Task: estimate the OFR2 result for scheelite-type HfSiO4 (I41/a) (-1.2% biaxial strain in the (110) plane).
Answer: computed smallest valence-to-conduction band gap at the same k-point 5.103 eV

Task: estimate the HSE06 result for Zn5S2SeTe2 (No. 8) (-2% biaxial strain in the (001) plane).
Answer: computed smallest valence-to-conduction band gap at the same k-point 1.932 eV, E(ε) − E(0) 5.889 meV atom⁻¹ and average in-plane stress (σxx + σyy)/2 (tensile > 0) -2.003 GPa

Q: What does SCAN give for Pb2Zn2S3Se (No. 156)?
A: The computed smallest valence-to-conduction band gap at the same k-point is 1.625 eV.

Task: estimate the DSH result for Ti4Ni4In2BiSb (I-4).
Answer: computed smallest valence-to-conduction band gap at the same k-point 0.188 eV